{"formula": "face-centered cubic cobalt", "case": "substitutional tungsten dopant (WCo), 1 in every 27 substituted", "xc": "PET-OMat-S (machine-learned potential)", "substitution energy [eV]": 0.55}
{"formula": "InAlAsSb", "sg": "R3m", "case": "Te substituting for Sb (next to 1 Al and 3 In), 1 in 8", "xc": "DFT (r2SCAN)", "remark": "doubtful", "substitution energy [eV]": 0.12}
{"formula": "La2Au4GaGe3", "sg": "C222", "case": "Si substituting for Ge (4-fold site), 1 in 9", "xc": "MACE-MPA-0 (machine-learned potential)", "substitution energy [eV]": -0.06}
{"formula": "tetragonal MgMn5O8", "sg": "I-4m2, No. 119", "case": "rhenium replacing manganese (ReMn) (site 1 of 2), 1 in every 10 substituted", "xc": "DFT (r2SCAN)", "remark": "not the ground state; doubtful", "substitution energy [eV]": 4.44}
{"formula": "trigonal LaAl2Ge2", "sg": "P-3m1, No. 164", "case": "zinc replacing aluminum (ZnAl), 1 in every 12 substituted", "xc": "DFT (r2SCAN)", "substitution energy [eV]": -0.14}
{"formula": "orthorhombic Cs2PdTe2", "sg": "Pbam, No. 55", "case": "gallium replacing palladium (GaPd), 1 in every 8 substituted", "xc": "DFT (r2SCAN)", "substitution energy [eV]": 1.32}
{"formula": "tetragonal MgTiPd", "sg": "P4/nmm, No. 129", "case": "niobium replacing titanium (NbTi), 1 in every 8 substituted", "xc": "hybrid DFT (HSE06)", "substitution energy [eV]": 0.28}
{"formula": "AlB2", "sg": "P6/mmm", "case": "Rh substituting for Al, 1 in 18", "xc": "r2SCAN+SOC", "remark": "doubtful", "substitution energy [eV]": 0.39}
{"formula": "orthorhombic WAl3", "sg": "Pmm2, No. 25", "case": "tantalum replacing tungsten (TaW), 1 in every 8 substituted", "xc": "DFT (LDA)", "remark": "doubtful: it includes the strain energy of another functional's geometry", "substitution energy [eV]": -0.33}
{"formula": "D024 TiPt3", "sg": "P63/mmc", "case": "Li substituting for Pt (site 2 of 2), 1 in 24", "xc": "DFT (r2SCAN)", "substitution energy [eV]": 0.15}
{"formula": "tetragonal AgCuInGaSe4", "sg": "I-4, No. 82", "case": "zinc replacing copper (ZnCu), 1 in every 4 substituted", "xc": "DFT (PBEsol)", "substitution energy [eV]": 0.02}
{"formula": "rhombohedral Lu3Pd4", "sg": "R-3, No. 148", "case": "gold replacing palladium (AuPd) (site 2 of 3), 1 in every 16 substituted", "xc": "PET-MAD-S 1.6 (machine-learned potential)", "substitution energy [eV]": 0.22}
{"formula": "Nb3Te4", "sg": "P63/m", "case": "In substituting for Nb, 1 in 18", "xc": "DFT (PBEsol)", "remark": "doubtful: this method may have relaxed the cell to another structure than the given one", "substitution energy [eV]": 2.20}
{"formula": "rhombohedral LiUO3", "sg": "R3c, No. 161", "case": "mercury replacing lithium (HgLi), 1 in every 8 substituted", "xc": "hybrid DFT (HSE06)", "remark": "doubtful: it includes the strain energy of another functional's geometry", "substitution energy [eV]": 5.89}
{"formula": "orthorhombic Ag2BiO3", "sg": "Pnn2, No. 34", "case": "bromine replacing oxygen (BrO) (site 1 of 3), 1 in every 12 substituted", "xc": "r2SCAN+D3(BJ)-ATM", "substitution energy [eV]": 0.30}
{"formula": "monoclinic ordered AlTeCl0.5I0.5", "sg": "Cm, No. 8", "case": "silicon replacing aluminum (SiAl) (next to 1 Cl), 1 in every 12 substituted", "xc": "r2SCAN+D3(BJ)", "remark": "doubtful", "substitution energy [eV]": 2.44}
{"formula": "triclinic AgCN4H4", "sg": "P-1, No. 2", "case": "platinum replacing silver (PtAg), 1 in every 4 substituted", "xc": "r2SCAN+D3(BJ)-ATM", "substitution energy [eV]": 1.39}
{"formula": "tetragonal La2Ir4ZnGe3", "sg": "P-4m2, No. 115", "case": "gallium replacing zinc (GaZn), 1 in every 4 substituted", "xc": "N12", "remark": "doubtful: it includes the strain energy of another functional's geometry", "substitution energy [eV]": -0.64}
{"formula": "trigonal Pb5SnS5Se", "sg": "P3m1, No. 156", "case": "chlorine replacing selenium (ClSe), 1 in every 4 substituted", "xc": "DFT (r2SCAN)", "remark": "doubtful", "substitution energy [eV]": -0.36}
{"formula": "tetragonal Sr2Au", "sg": "I4/mcm, No. 140", "case": "zinc replacing gold (ZnAu), 1 in every 8 substituted", "xc": "r2SCAN+SOC", "remark": "doubtful: it includes the strain energy of another functional's geometry", "substitution energy [eV]": 1.41}
{"formula": "Nb3Te", "sg": "Pm-3n", "case": "Cl substituting for Te, 1 in 16", "xc": "hybrid DFT (HSE06)", "remark": "doubtful", "substitution energy [eV]": 2.91}
{"formula": "monoclinic ordered W0.25Mo0.75P1.5As0.5", "sg": "Cm, No. 8", "case": "tin replacing phosphorus (SnP) (site 2 of 6), 1 in every 18 substituted", "xc": "DFT (PBEsol)", "substitution energy [eV]": 2.29}
{"formula": "tetragonal Cu2HgSnTe4", "sg": "I-42m, No. 121", "case": "magnesium replacing mercury (MgHg), 1 in every 4 substituted", "xc": "DFT (PBEsol)", "remark": "doubtful: it includes the strain energy of another functional's geometry", "substitution energy [eV]": -1.16}
{"formula": "molybdenum trioxide-II", "sg": "P2_1/m, No. 11", "case": "cobalt replacing molybdenum (CoMo), 1 in every 8 substituted", "xc": "r2SCAN-L", "remark": "doubtful: it includes the strain energy of another functional's geometry", "substitution energy [eV]": 7.28}
{"formula": "tetragonal HfIrAl5", "sg": "P4/mmm, No. 123", "case": "titanium replacing hafnium (TiHf), 1 in every 4 substituted", "xc": "SG4", "substitution energy [eV]": 0.18}
{"formula": "tetragonal Ta2Ru3Co3", "sg": "P-4m2, No. 115", "case": "iridium replacing cobalt (IrCo) (next to 4 Co, 4 Ru and 4 Ta), 1 in every 12 substituted", "xc": "SevenNet-0 (machine-learned potential)", "substitution energy [eV]": -0.80}
{"formula": "In5GaSe3S3", "sg": "P3m1", "case": "Si substituting for Ga, 1 in 4", "xc": "r2SCAN+D3(BJ)", "substitution energy [eV]": 1.96}
{"formula": "monoclinic BaCu6SeTe6", "sg": "P2, No. 3", "case": "bismuth replacing tellurium (BiTe) (site 2 of 4), 1 in every 12 substituted", "xc": "BEEF-vdW", "remark": "doubtful: it includes the strain energy of another functional's geometry", "substitution energy [eV]": 0.95}
{"formula": "rhombohedral Zr3Pt4", "sg": "R-3, No. 148", "case": "cobalt replacing platinum (CoPt) (site 1 of 3), 1 in every 16 substituted", "xc": "WC", "remark": "doubtful: it includes the strain energy of another functional's geometry", "substitution energy [eV]": 1.23}
{"formula": "tetragonal Ca4Au3Sb", "sg": "I4/mmm, No. 139", "case": "silver replacing gold (AgAu) (14-fold site), 1 in every 12 substituted", "xc": "DFT (PBEsol)", "substitution energy [eV]": 0.77}
{"formula": "magnesium aluminate spinel", "case": "bismuth replacing magnesium (BiMg), 1 in every 8 substituted", "xc": "DFT (PBEsol)", "substitution energy [eV]": 8.48}
{"formula": "rhombohedral Sr3ZnPtO6", "sg": "R-3c, No. 167", "case": "magnesium replacing zinc (MgZn), 1 in every 4 substituted", "xc": "r2SCAN+rVV10", "substitution energy [eV]": -2.73}